We ran r2SCAN on r2SCAN+rVV10 geometries on a surface Cu atom (bonded to 9 Cu, and to O of the adsorbate; 0.1 Å above the adsorbate-free surface's top heavy atom; one of 3 alike) beside intact adsorbed Ti(OiPr)4 on clean (111) surface of copper (surface concentration Γ = 0.67 nm⁻²) and found that its Bader charge of Cu (ground state) is 0.11 e and its Bader charge of Cu (with the core hole, counting its charge) is 0.60 e. When the reaction Zr(OCH3)3* + F* + Si(CH3)3(OCH3)(g) → Zr(OCH3)4* + SiF(CH3)3(g) at a top Zr atom (originally bonded to 6 F; already out on the surface, 6.4 Å from its lattice site) on fluorinated monoclinic ZrO2(-111), with 18.0 F per nm² (in a rebuilt form of the surface, 1.33 nm² cell) is calculated with RPBE//r2SCAN+rVV10 (remark: not checked against measurements; includes a rearrangement of the surface; the surface has many rebuilt forms, and lower ones may exist; the surface is metastable, as it has a lower form), the reaction energy of the ligand's uptake is -1.37 eV.